Simulation summary

Compound	Symmetry	Case	Method	Remark	Result
amorphous indium-gallium oxide (1:5 In:Ga)	-	hydroxyl's O at interstitial H (charge +1)	HSE06 ΔSCF on r2SCAN geometries	a learned potential made the glass; without the cell's charged background, about 0.2 eV higher per unit of positive charge; some sites include a lasting rearrangement of the glass	ΔE_B(O 1s) averaged over the 4 sites with a first coordination shell of 1 In and 2 Ga, measured from the mean O value in the film without defects 1.43 eV
wurtzite beryllia	P63mc, No. 186	Li–H complex (Li_Be–H_i), charge 0, atom: O with 1 H at 0.97 Å and 3 Be at 1.69 Å, 1.0 Å from the defect	PBEsol ΔSCF on r2SCAN geometries	such values missed their lab check	O 1s core-level binding energy shift from the defect-free crystal 1.81 eV
bare hexagonal La2O3(0001)	-	O atom (in CHO2; bonded to C, and to 2 La of the surface) of reacted HCOOH (split into CHO2 (on La) and H (on O)), coverage 0.83 per nm²	PBEsol ΔSCF on r2SCAN+rVV10 geometries	not checked against measurements; other products may be lower; a little less sure, as it converged slowly	chemical shift ΔE_b of the oxygen 1s binding energy relative to oxygen bonded to carbon in HCOOH vapour -2.59 eV
metal-insulator-metal stack (amorphous HfO2, Ti3AlC(001) electrodes)	-	O atom (bonded to 1 Ti at 2.01 Å and 2 Hf at 2.02 to 2.16 Å; 2.8 Å from the defect's centre; 2.2 Å into the amorphous HfO2 from the electrode's outer plane) at C on O's site (0.4 Å outside the electrode's outer plane) in a stack	r2SCAN ΔSCF	atoms' shifts narrowly missed their lab check; one small model of the interface; includes a wider rearrangement of the stack; atoms move off their sites; the stack's own moments are left out; the shift's zero is unsure by a few tenths of an eV	O 1s XPS chemical shift from the mean binding energy 3–5.5 Å from the metal electrode in defect-free amorphous HfO2 -0.60 eV
SiO2/4H-SiC(11-20) stack	-	O atom (bonded to 2 Si at 1.58 to 1.59 Å with an angle of 161°; 4.7 Å from the defect's centre; 4.9 Å into the amorphous SiO2 from the interface) at an O vacancy (charge 0; 2.0 Å into the amorphous SiO2 from the interface) in a stack	r2SCAN ΔSCF on HSE06 geometries	atoms' shifts narrowly missed their lab check; one small model of the interface	O 1s core-level shift relative to the same atom in the defect-free structure 0.02 eV
amorphous InGaZnO4 with 6.9 OH groups/nm²	-	O atom (in C2H7O3Sn; bonded to C and Sn, and to Zn of the surface; accepting an H bond from O) of the adsorbed product of the step O-Sn(OMe)3* + H2O → O-Sn(OH)(OMe)2* + MeOH (earlier: Sn(OMe)4 monomer binds at O-H and loses OMe as MeOH), θ = 0.86 nm⁻²	r2SCAN ΔSCF on r2SCAN+rVV10 geometries	not checked against measurements; one small patch, and a learned potential made the glass; the surface is metastable, as it has a lower form; the product may have lower forms	core-level O 1s binding-energy shift (relative to O bonded to C and Sn in gaseous Sn(OMe)4) -0.82 eV; initial-state part of the O 1s shift (relative to O bonded to C and Sn in gaseous Sn(OMe)4) 0.31 eV; final-state (screening) part of the O 1s shift (relative to O bonded to C and Sn in gaseous Sn(OMe)4) -1.13 eV
amorphous gallium-zinc oxide (1:5 Ga:Zn)	-	O atom (of a hydroxyl; neighbours Ga at 1.86 Å (which has 4 O), Zn at 2.05 Å (4 O); H at 0.983 Å; 0.98 Å from the defect) at interstitial H (charge -1; as a hydroxyl; nearest metals Ga at 2.4 Å, Zn at 2.4 Å, Zn at 2.8 Å, Zn at 3.0 Å and Zn at 3.1 Å)	HSE06 ΔSCF on r2SCAN geometries	a learned potential made the glass; metals trap two of the electrons, and in HSE06 such forms are almost never as stable as charge +1; includes a lasting rearrangement of the glass; without the cell's charged background, about 0.2 eV higher per unit of positive charge	O 1s XPS binding energy shift vs. the mean over O atoms in the defect-free film 1.50 eV
amorphous 2:1:3 indium-gallium-zinc oxide	-	O atom (of a hydroxyl; neighbours Ga at 1.87 Å (which has 4 O), In at 2.17 Å (5 O); H at 0.996 Å; 1.0 Å from the defect) at an O vacancy holding two H (charge +2; as one H on metal and a hydroxyl; the missing O was bonded to 1 Ga and 3 Zn; nearest metals Zn at 1.9 Å, Zn at 2.0 Å, Zn at 2.3 Å, Ga at 3.1 Å and Zn at 3.4 Å)	r2SCAN ΔSCF	a learned potential made the glass; without the cell's charged background, about 0.2 eV higher per unit of positive charge	O 1s XPS binding energy shift vs. the mean over O atoms in the defect-free film 1.75 eV
amorphous In-Ga-Zn oxide (In:Ga:Zn = 3:2:1)	-	O atom (neighbours Ga at 1.88 Å (which has 4 O), In at 2.13 Å (6 O), In at 2.26 Å (6 O)), defect-free, quenched sample 5	r2SCAN ΔSCF	not checked against measurements; a learned potential made the glass	O 1s XPS binding energy shift vs. the mean over O atoms in the defect-free film -0.15 eV
amorphous 2:3:1 indium-gallium-zinc oxide	-	O atom (neighbours Ga at 1.87 Å (which has 4 O), Ga at 1.94 Å (5 O), In at 2.29 Å (6 O)), no defects, quench #5	LAK ΔSCF on r2SCAN geometries	not checked against measurements; a learned potential made the glass	O 1s XPS binding energy shift vs. the mean over O atoms in the defect-free film -0.19 eV
pristine tungsten (110) substrate	-	O atom (bonded to C, and to W of the surface) of intact adsorbed benzaldehyde, θ = 0.88 nm⁻²	r2SCAN ΔSCF on r2SCAN+rVV10 geometries	not checked against measurements	core-level O 1s binding-energy shift (relative to O bonded to C in gaseous benzaldehyde, after adding the adsorbate-free surface's work function) -1.45 eV; initial-state part of the O 1s shift (relative to O bonded to C in gaseous benzaldehyde, after adding the adsorbate-free surface's work function) 1.61 eV; final-state (screening) part of the O 1s shift (relative to O bonded to C in gaseous benzaldehyde, after adding the adsorbate-free surface's work function) -3.06 eV
a-HfO2 on monolayer WS2	-	O atom (bonded to 2 Hf at 1.92 to 1.98 Å with an angle of 116°; 2.4 Å from the defect's centre; 1.2 Å into the amorphous HfO2 from the interface) at an O vacancy (charge +1; spin moment 1 μB; 3.2 Å into the amorphous HfO2 from the interface) in a stack	HSE06 ΔSCF on HSE06+D3(BJ) geometries	atoms' shifts narrowly missed their lab check; one small model of the interface; the mean of any spin-split line	O 1s core-level shift relative to the same atom in the defect-free structure 0.59 eV
amorphous Al2O3 on amorphous InGaZnO4	-	O atom (bonded to 1 S at 1.62 Å and 2 Al at 1.81 to 1.95 Å; bonded to the added S; 3.8 Å into the amorphous Al2O3 from the interface) at an O vacancy with added S (charge +4; 5.3 Å into the amorphous Al2O3 from the interface) in a stack	HSE06 ΔSCF	atoms' shifts narrowly missed their lab check; one small model of the interface; includes a wider rearrangement of the stack; atoms move off their sites	O 1s BE shift (reference: mean peak position inside the amorphous Al2O3, defect absent) 3.55 eV
bare Ge(100) slab with p(2×2) dimer buckling	-	O atom (in C4H10AlO; bonded to C and Al, and to Ge of the surface) of the adsorbed product of the step AlMe2(OiPr) → AlMe(OiPr)* + Me*, θ = 0.78 nm⁻²	r2SCAN ΔSCF on r2SCAN+rVV10 geometries	not checked against measurements; the product may have lower forms	O 1s core-level shift (CLS) referenced to the O with bonded neighbors C and Al in the free Me2Al(OiPr) molecule 0.36 eV; initial-state part of the O 1s shift (relative to O bonded to C and Al in gaseous AlMe2(OiPr)) 2.68 eV; final-state (screening) part of the O 1s shift (relative to O bonded to C and Al in gaseous AlMe2(OiPr)) -2.32 eV
amorphous Ga-Zn oxide (Ga:Zn = 2:1)	-	O atom (neighbours Ga at 1.81 Å (which has 4 O), Ga at 1.91 Å (5 O), Zn at 1.93 Å (4 O); 3.1 Å from the defect) at interstitial H (charge -1; as H on metal; nearest metals Ga at 1.6 Å, Zn at 1.8 Å, Zn at 3.0 Å, Ga at 3.4 Å and Ga at 3.4 Å)	r2SCAN ΔSCF	not checked against measurements; a learned potential made the glass; usually not the lowest form at this charge; without the cell's charged background, about 0.2 eV higher per unit of positive charge	O 1s XPS binding energy shift vs. the mean over O atoms in the defect-free film -0.38 eV
amorphous indium-zinc oxide (1:2 In:Zn)	-	O atom (neighbours Zn at 1.91 Å (which has 4 O), Zn at 2.00 Å (5 O), In at 2.11 Å (6 O), Zn at 2.40 Å (5 O)), no defects, quench #3	LAK ΔSCF on r2SCAN geometries	not checked against measurements; a learned potential made the glass	O 1s XPS binding energy shift vs. the mean over O atoms in the defect-free film -0.86 eV